DFT results

## intermediate in the aqueous cleavage of the Si-B bond of SiH2(OH)-BH3⁻ (a cluster model of boron-doped silicon) by HF, 3 further explicit waters, etchant at 1 mol/L, direct path with no adduct; at this point: with the bond whole
ωB97M-V/SMD//B3LYP-D4 results
Si-B Wiberg bond order (bond to the leaving group): 0.35
IAO charge on the central Si atom: 1.25 e
intrinsic atomic orbital (IAO) charge of the departing boron: -0.36 e

## second transition state in the aqueous cleavage of the Si-B bond of Si(OH)3-BH3⁻ (a cluster model of boron-doped silicon) by HF2⁻, 3 further explicit waters, etchant at 1 mol/L, direct path with no adduct; at this point: Si-F forms and Si-B breaks
ωB97M-V/SMD//B3LYP-D4 results
remark: continuum solvation is poor at so high a charge
Si-B Wiberg bond order (bond to the leaving group): 0.20
IAO charge on the central Si atom: 1.87 e
intrinsic atomic orbital (IAO) charge of the departing boron: -0.30 e
WBI of the forming Si–F bond: 0.14

## the second transition state in the aqueous cleavage of the Si-B bond of Si(OH)3-BH3⁻ (a cluster model of boron-doped silicon) by water, 3 further explicit waters, in pure water, direct path with no adduct; at this point: 2 H transfers
ωB97M-V/SMD//B3LYP-D4 results
Si-B Wiberg bond order (bond to the leaving group): 0.34
IAO charge on the central Si atom: 1.85 e
intrinsic atomic orbital (IAO) charge of the departing boron: -0.38 e

## the transition state in the aqueous oxidation of the Si-B bond of SiH2(OH)-BH3⁻ (a cluster model of boron-doped silicon) by HO2⁻, 3 further explicit waters, etchant at 1 mol/L, one-step oxidation; at this point: Si-O forms, B-O forms, Si-B breaks, O-O breaks and H transfer
ωB97M-V/SMD//B3LYP-D4 results
remark: continuum solvation is poor at so high a charge
Si-B Wiberg bond order (bond to the leaving group): 0.83
IAO charge on the central Si atom: 1.01 e
intrinsic atomic orbital (IAO) charge of the departing boron: -0.75 e
WBI of the forming Si–O bond: 0.45

## intermediate in the aqueous cleavage of the Si-B bond of SiH2(OH)-BH3⁻ (a cluster model of boron-doped silicon) by HF2⁻, 3 further explicit waters, etchant at 1 mol/L, direct path with no adduct; at this point: with the bond whole
ωB97M-V/SMD//B3LYP-D4 results
remark: continuum solvation is poor at so high a charge
Si-B Wiberg bond order (bond to the leaving group): 0.35
IAO charge on the central Si atom: 1.24 e
intrinsic atomic orbital (IAO) charge of the departing boron: -0.35 e

## the second intermediate in the aqueous cleavage of the Si-B bond of Si(OH)3-BH3⁻ (a cluster model of boron-doped silicon) by water, 3 further explicit waters, in pure water, direct path with no adduct; at this point: with the bond whole
ωB97M-V/SMD//B3LYP-D4 results
Si-B Wiberg bond order (bond to the leaving group): 0.19
IAO charge on the central Si atom: 1.84 e
intrinsic atomic orbital (IAO) charge of the departing boron: -0.34 e